First-principles data

crystal	system	functional	remark	Ea,des of the gaseous product at 250 °C (Arrhenius) [eV]	log10 of the first-order rate constant for desorption of the gaseous product in s⁻¹ at 250 °C
(101)-oriented α-cristobalite SiO2 with single ≡Si–OH groups at a surface concentration of 4.9 nm⁻²	reaction O-H* + RuCp2 → O-Ru(C5H5)* + CpH (RuCp2 = bis(cyclopentadienyl)ruthenium), 1.63 nm² supercell, gas pressure 10 Pa	transition-state theory on ωB97M-V//r2SCAN+rVV10	not checked against measurements	1.51	4.1
a-HfO2 (6.7 OH/nm²)	reaction [C2H5S2]* + HfCl4 → Cl* + [C2H5S2]HfCl3 at a full inhibitor layer of 1,2-ethanedithiol (bound by ethanedithiol + OH* → C2H5S2* + H2O; 3.3 per nm²), 1.19 nm² supercell, gas pressure 10 Pa	transition-state theory on optB88-vdW//r2SCAN+rVV10	not checked against measurements; one patch of a glass that a learned potential made; the separated products may be too high; with estimated vibrations	1.26	8.0